Q: What does BEEF-vdW give for Nb4PdIn in #65?
A: The computed band gap is 0.0 eV.

Task: estimate the rVV10 result for 1T-CrTe2 in P-3m1.
Answer: computed band gap 0.0 eV

Task: estimate the HISS result for CoSnPb in P4/nbm (2 + 2 superlattice).
Answer: computed band gap 0.0 eV

Q: What does r2SCAN0 give for Ba2SbSnP in #11?
A: The computed band gap is 0.9 eV.

Task: estimate the r2SCAN result for MgSnPAs in #9.
Answer: computed band gap 1.3 eV

Task: estimate the DD-r2SCANH result for Cs2AuCuTeSe in #12 (2 + 2 superlattice).
Answer: computed band gap 3.3 eV

Q: What does HSE06 give for BaSrOTe in #28 (2 + 2 superlattice)?
A: The computed band gap is 2.7 eV.

Task: estimate the r2SCAN+SOC result for Ta4W2TiAl in #123 (1 + 1 superlattice).
Answer: computed band gap 0.0 eV

Task: estimate the HSE06 result for ordered NbMo2.5W2.5 in #10 (1 + 1 superlattice).
Answer: computed band gap 0.0 eV

Task: estimate the HSE06 result for MgAl2Se2S2 in #5 (1 + 1 superlattice).
Answer: computed band gap 3.9 eV

Q: What does PBEsol give for ordered Mg0.25Cd0.25Zn0.25Hg0.25Se in #6 (2 + 2 superlattice)?
A: The computed band gap is 0.5 eV.

Task: estimate the HSEsol result for rutile TiO2 in #136.
Answer: computed band gap 3.4 eV
In experiments on it, the band gap is 3.0 eV (rutile, direct).